Calculated properties

formula & system & functional & remark & binding energy of occupied level 2 counted down from the HOMO, degenerate levels counted once [eV] & binding energy of occupied level 3 counted down from the HOMO, degenerate levels counted once [eV] & binding energy of occupied level 4 counted down from the HOMO, degenerate levels counted once [eV] & binding energy of occupied level 5 counted down from the HOMO, degenerate levels counted once [eV] & binding energy of occupied level 6 counted down from the HOMO, degenerate levels counted once [eV] & binding energy of occupied level 7 counted down from the HOMO, degenerate levels counted once [eV] \\
\hline
gaseous MgCl(OEt) & name: chloro(ethoxo)magnesium & G0W0@ωB97X-D3(BJ)//ωB97X-D3(BJ) & not checked against measurements & 11.6 & 12.6 & 13.3 & 14.2 & 15.7 & 15.9 \\
gaseous ZnCl(NSi2H6) & name: chloro(disilylamido)zinc & G0W0@ωB97X-D3(BJ)//ωB97X-D3(BJ) & not checked against measurements & 11.7 & 11.8 & 11.9 & 12.4 & 12.6 & 13.2 \\
gaseous AlH2Et & name: ethyldihydridoaluminium & G0W0@ωB97X-D3(BJ)//ωB97X-D3(BJ) & not checked against measurements & 11.2 & 12.6 & 13.0 & 13.9 & 15.0 & 15.3 \\
gaseous TeCl(NMe2) & name: chloro(dimethylamido)tellurium & G0W0@ωB97X-D3(BJ)//ωB97X-D3(BJ) & not checked against measurements & 9.4 & 11.1 & 11.7 & 12.1 & 13.2 & 13.6 \\
gaseous AlMe2(hfac) & name: (hexafluoroacetylacetonato)dimethylaluminium & G0W0@ωB97X-D3(BJ)//ωB97X-D3(BJ) & not checked against measurements & 10.9 & 11.7 & 12.0 & 13.6 & 13.7 & 13.7 \\
gaseous ZnEt(NHtBu) & name: (tert-butylamido)(ethyl)zinc & G0W0@ωB97X-D3(BJ)//ωB97X-D3(BJ) & not checked against measurements & 9.6 & 11.2 & 11.9 & 12.0 & 12.3 & 12.6 \\